Computed values

| Compound | Space group | Case | Theory | Remark | Result |
|---|---|---|---|---|---|
| ordered LaSe0.8S0.2 | No. 139 | (110)-oriented surface, 12.0 Å slab | PET-OMAD-S (machine-learned potential) | - | surface formation energy 0.5 J m-2 |
| ordered In0.5Ga0.5P0.5Sb0.5 | No. 24 | S(P), on 1 of 8 sublattice sites | LDA | - | calculated HOMO-LUMO gap 0.000 eV |
| Co4IrRu | No. 38 | (010)-oriented surface, 6.5 Å slab | r2SCAN | - | vacuum work function 4.5 eV |
| GaCr2C MAX phase | - | Ni(Ga), on 1 of 8 sublattice sites | r2SCAN | - | substitution energy 0.7 eV |
| KBa3Nb4O12 | P4/mmm | neutral Ba vacancy (site 3 of 3), 40-atom cell | HSE06 | - | density of states N(E) averaged over approximately EF ± 0.4 eV 0.168 states/eV per atom |
| In8RhCa2 | No. 123 | V(In)^0 (site 1 of 3), supercell of 33 atoms | SOGGA | - | density of states N(E) averaged over approximately EF ± 0.4 eV 0.444 states/eV per atom |
| Ru2MoHf3 | No. 123 | - | MACE-MPA-0 (machine-learned potential) | without LO-TO splitting | highest phonon wavenumber at q = 0 (without LO–TO splitting) 210 cm^-1 |
| BaLiBO3 | No. 14 | - | HSE06 | - | calculated largest gap near EF 6.120 eV; calculated HOMO-LUMO gap 6.120 eV |
| Bi2SnBa2 | No. 71 | (001)-oriented surface, 5.1 Å slab | r2SCAN | - | vacuum work function 1.9 eV |
| SrB6 | Pm-3m | (110) surface, 8.9 Å film | r2SCAN | - | average nearest-neighbor distance 1.871 Å; distance between the top and bottom atomic planes of the slab 7.608 Å; shortest nearest-neighbor distance 1.622 Å |
| ordered Ba0.5Sr0.5Al2O4 | No. 162 | Al(i)^0, supercell of 42 atoms | HSE06 | - | calculated largest gap near EF 2.523 eV; calculated HOMO-LUMO gap 1.534 eV; total magnetic moment per cell 1 Bohr magnetons; maximum spin magnetic moment on a single atom 0.101 Bohr magnetons |
| In4Mg9 | No. 87 | Mg(In)^0, supercell size: 39 atoms, chemical potential limit: Mg-rich | MACE-MPA-0 (machine-learned potential) | - | formation energy 0.0 eV |
| monoclinic Ga2S3 | No. 9 | Re(Ga) (site 2 of 2), on 1 of 12 sublattice sites | PET-OMat-S (machine-learned potential) | - | substitution energy 3.4 eV |
| Al3PdZr3Ge2 | No. 157 | Si(Ge), on 1 of 6 sublattice sites | MS2 | - | density of states N(E) averaged over approximately EF ± 0.4 eV 0.636 states/eV per atom |
| Cs8S2TeSe | C2/m | - | mBEEF | - | electron band mass 0.37 mₑ |
| luzonite (Cu3AsS4) | - | - | HISS | - | density of states N(E) averaged over approximately EF ± 0.4 eV 0.003 states/eV per atom |
| TiPd7 | C2/m | Cd substituting for Pd (next to 12 Pd), 1 in 28 | r2SCAN+rVV10 | - | substitution energy -0.9 eV |
| BaCuBiSe3 | P21/m | (010) surface, 10.4 Å film | PBEsol | - | conduction band minimum below the vacuum level 3.4 eV |
| WMo3 | Fm-3m | - | optB88-vdW | - | average volume per atom 16 Å³ per atom |
| Sb6Se4Te5 | No. 12 | Cl(Se) (3-fold site), on 1 of 12 sublattice sites | PET-OMat-S+D3(BJ) (machine-learned potential) | - | substitution energy -0.7 eV |
| GaRh7 | No. 225 | Sn(Ga), on 1 of 4 sublattice sites | r2SCAN+SOC | - | density of states N(E) averaged over approximately EF ± 0.4 eV 1.002 states/eV per atom |
| phi-In2Ag | - | Ga(Ag), on 1 of 8 sublattice sites | LDA | doubtful: it includes the strain energy of another functional's geometry | substitution energy 0.2 eV |
| BiSrCsBr6 | No. 149 | Bi(Br)^0, supercell of 27 atoms | r2SCAN | - | total magnetic moment per cell 2 Bohr magnetons; maximum spin magnetic moment on a single atom 1.012 Bohr magnetons |
| Hg3SeTe2 | I-4m2 | - | PBEsol | - | calculated band-gap energy 0.0 eV |
| ordered In0.2Al0.8P0.2As0.8 | No. 160 | Ge(As) (site 3 of 4), on 1 of 16 sublattice sites | MVS | doubtful: the moment doesn't fit the electron count, so bands are partly filled on this k-mesh | total magnetic moment per cell 0.608 Bohr magnetons; maximum spin magnetic moment on a single atom 0.091 Bohr magnetons |
| FeSO4 | No. 31 | (100)-oriented surface, 5.9 Å slab | HISS | not the ground state | calculated band-gap energy 5.7 eV |
| ordered HgSn0.5Si0.5As2 | No. 82 | (100)-oriented surface, 12.0 Å slab | r2SCAN | - | conduction band minimum below the vacuum level 4.3 eV |
| GaAlNP | Pmn21 | Mn substituting for Al, 25% Mn | rSCAN | - | total magnetic moment per cell 4 Bohr magnetons; maximum spin magnetic moment on a single atom 3.667 Bohr magnetons |
| CaO4Cl2 | - | neutral Cl vacancy in a sheet, 28-atom cell | PBEsol | - | calculated largest gap near EF 1.586 eV; calculated HOMO-LUMO gap 0.496 eV |
| Ir3Co11 | P-6m2 | - | r2SCAN | - | bulk modulus B 244 GPa |
| Ti5Cr | Cmmm | - | MACE-MPA-0 (machine-learned potential) | - | formation enthalpy 0.0 eV/atom |
| perovskite ZnGeO3 | No. 62 | Pb(Ge), on 1 of 8 sublattice sites | r2SCAN | - | substitution energy 3.4 eV |